LuIr (P6<sub>3</sub>/mmc, no. 194), -2.4% uniaxial strain along [0001] by DFT (r2SCAN) -> mean transverse strain 1.289 %
InAlN2 (P3m1), -0.8% uniaxial strain along [1-100] by DFT (r2SCAN) -> mean transverse strain 0.209 %